At the DFT (PBEsol) level, PbZnSSe (P3m1) shows a mean electron effective mass of 0.57 electron masses.